DFT results

compound  symmetry  case  method  remark  result
CH<sub>2</sub>CHC adsorbed on η2-CuAl(001) terminated by Al and Cu (axes b < c < a)  -  -  rev-vdW-DF2  -  net Bader charge of the adsorbate -2.04 e; work function change upon adsorption at one adsorbate per 1.23 nm² 0.06 eV; largest harmonic frequency of the adsorbed species 2965 cm⁻¹
amorphous In-Ga oxide (In:Ga = 1:2)  -  O atom (bonded to 2 In and 2 Ga; 3.04 Å from the defect) at an O vacancy (charge 0; the missing O was bonded to 1 In and 2 Ga; nearest metals Ga at 1.5 Å, In at 1.5 Å, Ga at 2.5 Å, Ga at 3.3 Å and In at 3.4 Å)  LAK on r2SCAN geometries  such values missed their lab check; a learned potential made the glass  ¹⁷O C_Q -1.42 MHz
amorphous In-Ga-Zn oxide (In:Ga:Zn = 2:1:2)  -  O atom (bonded to 2 In and 2 Zn; to 2 In and 1 Zn without the defect; 2.98 Å from the defect) at an O vacancy with one H 3.2 Å away (charge -1; as H on metal; the missing O was bonded to 1 In, 1 Ga and 2 Zn; the metals nearest to the vacant site are Ga at 1.5 Å, In at 1.9 Å, Zn at 2.2 Å, In at 3.0 Å and In at 3.6 Å)  r2SCAN  such values missed their lab check; a learned potential made the glass; metals trap two of the electrons, and in HSE06 such forms are almost never as stable as charge +1  ¹⁷O C_Q -2.54 MHz; quadrupole asymmetry parameter η 0.15
HfO<sub>2</sub> (polar orthorhombic Pca2₁) doped with La on 6.25% of the cation sublattice and charge-balanced by vacancies on 1.56% of O sites  -  clamped to the polar phase's (111) plane at -1% biaxial strain, in its own lowest orientation, one quasi-random Hf30La2O63 cell  r2SCAN+rVV10  not checked against measurements  total energy difference with respect to the Pca2_1 ferroelectric film 0.0 meV per formula unit
3C-carborundum  -  C on the Si site paired with C-site N, 3C polytype, charge 0, spin 1/2, about C3v symmetry, nucleus: N with 3 Si at 1.77 Å, part of the defect, 2.72 Å from the atom with the most spin  HSE06  -  isotropic ¹⁴N hfcc 15.5 MHz; dipolar hyperfine coupling T of ¹⁴N (A∥ = A<sub>iso</sub> + 2T) 0.55 MHz; ¹⁴N quadrupole coupling constant e²qQ/h -2.50 MHz; η 0.00; Voronoi atomic spin population ρ 0.015 electrons; s-orbital spin population in the atom's PAW sphere 0.005 electrons
loss of SiH<sub>3</sub> from adsorbed SiH<sub>3</sub>N(CH<sub>3</sub>)<sub>2</sub>, giving N(CH<sub>3</sub>)<sub>2</sub>* and SiH<sub>3</sub>*, on Si-terminated CoSi<sub>2</sub>(111) already carrying 6.3 CH<sub>2</sub>CHCH<sub>2</sub> per nm²  -  1.12 nm² cell  harmonic transition-state theory on RPBE//rev-vdW-DF2  the surface itself rearranges; the barrier may be too high, as the path starts above the reactants' lowest state; the layer rearranges into a higher form than its reference, and a lower one may exist; the search may have missed a lower arrangement of the layer; the barrier may be too low, as DFT didn't follow the whole path; a lower path may have been missed; may be too fast, as any rise to the separated fragments isn't counted; the reactant is unbound in this method, so this means little  log10 of the forward rate constant in s⁻¹ at 200 °C -84.5; log10 of the forward rate constant in s⁻¹ at 300 °C -68.2; log10 of the forward rate constant in s⁻¹ at 400 °C -56.9
adsorbate-free Ni(111) surface  -  ordered monolayer of the carboxylic acid C12H25NO2 (R-COOH → RCOO* + ½ H2, R = 11-aminoundecyl), 4.81 molecules per nm², 1 per cell  r2SCAN+rVV10 on rev-vdW-DF2 geometries  not checked against measurements  reaction energy per molecule relative to the uncoated surface and gas-phase molecules (negative = favorable) -2.17 eV; surface work function prior to functionalisation 5.02 eV
one Cr atom on free-standing pristine monolayer 1H-WSe2, at 4% biaxial tension  -  where it lands, in a periodic sheet of 81 atoms  HSE06+rVV10 on r2SCAN+rVV10 geometries  the spin state depends on the k-mesh  E<sub>HOMO</sub> − E<sub>vac</sub> (atom side) -4.17 eV; energy of the lowest unoccupied state referenced to the atom-side vacuum level -3.88 eV
elemental ruthenium (Ru)  P6<sub>3</sub>/mmc, #194  Al-F complex (substitutional Al and off-center substitutional F on two Ru sites), 96-site supercell, 1.83 Å apart, on lattice sites 2.71 Å apart, sharing 3 host neighbours, F beside 4 Ru  r2SCAN  -  relaxation volume change ΔV<sub>rel</sub> on pairing 0.3 Å³; largest displacement among the host lattice atoms 0.13 Å; Al Bader charge 2.11 e; shortest Al-Ru interatomic distance 2.60 Å; displacement of Al from the ideal lattice site 0.18 Å; F Bader charge -0.84 e
α-cristobalite SiO<sub>2</sub>(101) with OSiMe3 and OH coverages of 2.4 and 2.4 nm⁻²  -  S atom (in Cl2OS; bonded to O and 2 Cl, and to C of the surface) of reacted SOCl2 (turned into CH3Cl2OS (with CH3 from the slab, on Si)), coverage 0.61 per nm²  r2SCAN ΔSCF on r2SCAN+rVV10 geometries  not checked against measurements; one of several forms of this termination; other products may be lower; less sure, as electrons probably drifted into a level that the hole pulls down  S 2p3/2 BE relative to that of S coordinated to O and 2 Cl in SOCl<sub>2</sub> vapor -2.69 eV; final-state component of the S 2p3/2 core-level shift (CLS) vs. S bonded to O and 2 Cl in gas-phase SOCl<sub>2</sub> -1.48 eV
shorted metal-ferroelectric-metal structure of Pca2_1 HfO<sub>2</sub>(111) with Ru(0001) as top and bottom electrodes  -  6 cation planes thick, hcp Ru strained to fit the film, abrupt single-domain model, polarization counted from cubic fluorite, with 1 O added for each outermost cation at its top interface, polarized away from the top interface  PBEsol with a finer k-mesh on r2SCAN+rVV10 geometries  not checked against measurements; includes any change in the interface's reconstruction  oxidation energy of the stoichiometric interface (relative to O<sub>2</sub> at 0 K, uncorrected) -2.25 eV per O added
amorphous ternary oxide containing gallium and zinc in a mole ratio of 1 to 1  -  Zn atom (bonded to 4 O; 3.32 Å from the defect) at interstitial H (charge -1; as H on metal; nearest metals Zn at 1.6 Å, Zn at 1.8 Å, Ga at 3.1 Å, Ga at 3.2 Å and Zn at 3.3 Å)  HSE06 on r2SCAN geometries  such values missed their lab check; a learned potential made the glass; usually not the lowest form at this charge  C_Q(⁶⁷Zn) 32.6 MHz
CH<sub>2</sub>CHC* → CHCHC* + H* on the Si-terminated Mo<sub>5</sub>Si<sub>3</sub>(110) surface  -  -  RPBE//rev-vdW-DF2  -  energy barrier for the surface reaction from the adsorbed initial state 1.43 eV
amorphous In-Ga-Zn oxide (In:Ga:Zn = 1:3:6)  -  O atom (bonded to 1 Ga and 2 Zn; 3.61 Å from the defect) at an O vacancy holding one H (charge +1; as H on metal; the missing O was bonded to 2 Ga and 1 Zn; nearest metals Ga at 1.8 Å, Ga at 1.8 Å, Zn at 2.6 Å, Zn at 3.2 Å and Ga at 3.4 Å)  LAK on r2SCAN geometries  such values missed their lab check; a learned potential made the glass  ¹⁷O C_Q 3.92 MHz
vanadium disilicide (VSi<sub>2</sub>)  P6<sub>2</sub>22, #180  oxygen trapped by the silicon vacancy, O next to 1 Si and 2 V  r2SCAN+rVV10 on rescaled r2SCAN geometries  not checked against measurements  interstitial O–vacancy binding energy without zero-point correction (positive = attractive) 2.03 eV; vacancy trap binding energy for the oxygen interstitial (attraction positive, r2SCAN ZPVE included) 2.06 eV
amorphous ternary oxide containing gallium and zinc in a mole ratio of 5 to 1  -  Ga atom (bonded to 5 O; 2.92 Å from the defect) at interstitial H (charge -1; as a hydroxyl; nearest metals Ga at 2.3 Å, Ga at 2.5 Å, Ga at 2.6 Å, Zn at 2.7 Å and Ga at 2.9 Å)  HSE06 on r2SCAN geometries  such values missed their lab check; a learned potential made the glass; metals trap two of the electrons  ⁷¹Ga C_Q -13.8 MHz